Computed values

Compound, Case, Functional, Remark, Result
"Ge(100)-(2×1), with one H on each dimer atom", "etch step (*Ge)2(*GeH)Ge(NH2) + H2O(g) → (*Ge)2Ge(NH2)(OH) + *GeH2 (H2O breaking the Ge-Ge dimer bond), 1.28 nm² cell", RPBE//r2SCAN+rVV10, r2SCAN+rVV10 missed its lab check on barriers, energy barrier from the adsorbed reactants to the transition state 1.30 eV; transition-state energy minus the sum of the isolated reactant energies 1.23 eV; reverse activation energy 0.72 eV
"Si0.5Ge0.5(100)-(2×1), with one H on each dimer atom", "etch step (*Si)GeF3 + HF(g) + H2O(g) → *SiH + GeF4(g) + H2O(g) (HF breaking the last Ge-Si back bond, with H2O as the proton's relay; once the site has reacted with 2 HF), at the Ge that starts bonded to F at 1.73, F at 1.75, F at 1.75 and Si at 2.39 Å, whose 2.39 Å bond breaks, 1.22 nm² cell", HSE06-D3(BJ)//r2SCAN+rVV10, r2SCAN+rVV10 missed its lab check on barriers; a lower path may exist; one random arrangement of the alloy, energy barrier from the adsorbed reactants to the transition state 2.53 eV; transition-state energy minus the sum of the isolated reactant energies 1.61 eV
"OH-functionalized Si(100)-(2×1) with one OH/H pair on each dimer, identically oriented throughout the row", "reaction O-H* + ZrCp(NMe2)3 → O-Zr(C5H5)(NMe2)2* + HNMe2 (first ligand exchange), 1.18 nm² supercell", HSE06-D3(BJ)//r2SCAN+rVV10, r2SCAN+rVV10 missed its lab check on barriers; a barrierless path may exist; the saddle may be that of another motion, "E_a, measured from an intermediate 0.05 eV; energy of the activated complex with the isolated reactants taken as zero -1.09 eV; E_a,rev (from adsorbed products) 0.73 eV; overall barrier for reaction and desorption, taken as the largest uphill energy difference from any earlier to any later state 0.15 eV"
β-Si3N4(0001) with 6.0 NH2 and 6.0 NH per nm², "etch step (*N)2(*NH)SiBr + HF(g) + H2O(g) → (*N)2(*NH)SiF + HBr(g) + H2O(g) (HF replacing Br, with H2O as the proton's relay), 1.50 nm² cell", HSE06-D3(BJ)//r2SCAN+rVV10, r2SCAN+rVV10 missed its lab check on barriers; a higher saddle may lie on the way; a proton is already shared or passed in the adsorbed state; the saddle covers only part of the step, energy barrier from the adsorbed reactants to the transition state 1.83 eV
"hydroxylated α-cristobalite SiO₂(101) (single silanols, 4.9 OH/nm²)", "reaction Mg-O-H* + SiH3(NiPr2) → Mg-O-SiH3* + HNiPr2 (next cycle's ligand exchange; following O-H* + MgCp2 → O-Mg(C5H5)* + CpH and then O-Mg(C5H5)* + H2O → O-Mg(OH)* + CpH; the grafted Mg is bonded to two O and one OH of the surface), 1.63 nm² supercell", RPBE//r2SCAN+rVV10, r2SCAN+rVV10 missed its lab check on barriers; a higher saddle may lie on the way; the reference surface relaxed to a lower form; the starting fragment isn't quite the equation's; the surface rearranged as it relaxed, E_a (from the adsorbed state) 0.51 eV; energy of the activated complex with the isolated reactants taken as zero 0.50 eV; reverse energy barrier starting from an intermediate 0.23 eV
"GaN(10-10), with one OH on each top Ga and one H on each top N", "etch step *NH + HF(g) → F (on 1 Ga) + *NH-H (HF splitting its H-F bond), 0.99 nm² cell", rev-vdW-DF2//r2SCAN+rVV10, not checked against measurements, energy barrier from the adsorbed reactants to the transition state 1.81 eV; transition-state energy minus the sum of the isolated reactant energies 1.03 eV; reverse activation energy 0.23 eV
AlN(10-10) surface with every top-layer Al capped by one OH and every top-layer N capped by one H, "reaction O-H* + WF6 → O-WF5* + HF (first ligand exchange), 0.93 nm² surface cell", r2SCAN+rVV10, this method missed its lab check on barriers; other bonds change too, "activation barrier from the adsorbed state 0.38 eV; energetic span of the reaction path, desorption included (largest rise from any state to a later one) 0.78 eV"
bare GaAs(110), "reaction SiH3(NiPr2) → SiH3* + NiPr2* (dissociative adsorption), 1.35 nm² cell", RPBE//r2SCAN+rVV10, r2SCAN+rVV10 missed its lab check on barriers; a higher saddle may lie on the way, "activation barrier from the adsorbed state 2.06 eV; ΔE‡ measured from the infinitely separated reactants 2.16 eV; reverse activation energy 1.09 eV; ΔE‡_overall, largest rise from any state to a subsequent one 2.16 eV"
"hydroxylated monoclinic HfO₂(001), with 7.6 bridging OH per nm²", "reaction O-H* + O-GaMe2* → (O)2GaMe* + CH4 (later ligand exchange; following O-H* + GaMe3 → O-GaMe2* + CH4; the grafted Ga is bonded to two O of the surface), 1.06 nm² supercell", HSE06-D3(BJ)//r2SCAN+rVV10, r2SCAN+rVV10 missed its lab check on barriers; may be largely strain, "activation energy E_a 1.65 eV; E_a,rev (from adsorbed products) 1.54 eV"